Simulation summary

DFT-r2SCAN run on Pd-Cu-Bi compound Pd6CuBi in P4/mmm, neutral Pd_Bi defect, 32-site supercell, all Δμ = 0 relative to the elemental phases finished: defect formation energy = 0.82 eV
MACE-MPA-0 (machine-learned potential) run on CeIrAlH2 in P63/mmc, neutral H vacancy, 30-atom cell, from the pure elements finished: defect formation energy = 0.89 eV
DFT-HSE06 run on TaNbCN in P6_3mc, neutral Nb_Ta defect, 32-site supercell, all Δμ = 0 relative to the elemental phases (remark: doubtful: it includes the strain energy of another functional's geometry) finished: defect formation energy = 0.00 eV
TM run on Hf-Ru-Rh-In compound HfRuRhIn in F-43m, neutral Ru_Hf defect, 32-site supercell, all Δμ = 0 relative to the elemental phases (remark: doubtful: it includes the strain energy of another functional's geometry) finished: defect formation energy = 3.82 eV
DFT-PBEsol run on Ca2Cu3ZnGe4 in P-4m2, neutral Cu vacancy (4-fold site), 30-atom cell, from the pure elements finished: defect formation energy = 1.15 eV
DFT-r2SCAN run on Ti-Nb-Mo compound TiNb5Mo6 in Immm, neutral V_Nb defect (site 3 of 3), 24-site supercell, all Δμ = 0 relative to the elemental phases finished: defect formation energy = 4.57 eV
r2SCAN+D3(BJ) run on Ga5N2As3 in C2, neutral V_As defect (site 1 of 2), 30-site supercell, all Δμ = 0 relative to the elemental phases finished: defect formation energy = 3.59 eV
PET-OMat-S (machine-learned potential) run on TiV2N in P4/nmm, neutral V-on-Ti antisite, 32-atom cell, from the pure elements finished: defect formation energy = 1.15 eV
WC run on Lu4PtCd in F-43m, neutral Cd interstitial, 24-atom cell, from the pure elements (remark: doubtful: it includes the strain energy of another functional's geometry) finished: defect formation energy = 1.03 eV
SevenNet-l3i5 (machine-learned potential) run on Mg2Cd4SeTe5 in Pmm2, neutral V_Te defect (site 2 of 5), 24-site supercell, all Δμ = 0 relative to the elemental phases finished: defect formation energy = 2.85 eV
DFT-PBEsol run on Au5Ag2Zn5 in C2/m, neutral Au vacancy (next to 2 Ag, 3 Au and 7 Zn), 36-atom cell, from the pure elements finished: defect formation energy = 1.00 eV
r2SCAN+rVV10 run on TiSnPt2Se8 (titanium tin platinum selenide) in C2/m, neutral Sn_i defect, 24-site supercell, all Δμ = 0 relative to the elemental phases finished: defect formation energy = 0.80 eV
DFT-r2SCAN run on KMgAgSe2 (potassium magnesium silver selenide) in Cmme, neutral K_Ag defect, 30-site supercell, all Δμ = 0 relative to the elemental phases finished: defect formation energy = -1.16 eV
rMS-RPBEl run on Mg-Pd compound Mg5Pd in P4/mmm, neutral V_Mg defect (site 2 of 3), 24-atom simulation cell, Pd-rich chemical potentials (remark: doubtful: it includes the strain energy of another functional's geometry) finished: defect formation energy = 1.31 eV
DFT-PBEsol run on CaFeTeO6 in P312, neutral H interstitial, 27-atom cell, from the pure elements (remark: doubtful) finished: defect formation energy = 2.28 eV
MACE-MPA-0 (machine-learned potential) run on Y-Zr-Zn compound Y2ZrZn3 in P-3m1, neutral V_Y defect, 36-site supercell, all Δμ = 0 relative to the elemental phases finished: defect formation energy = 1.60 eV